Calculated properties

layered CoLiO₂ [R-3m, rhombohedral] (-1.5% biaxial strain in the (11-20) plane) was studied in GLLB-SC, where its electron effective mass m* equals 1.78 m_e.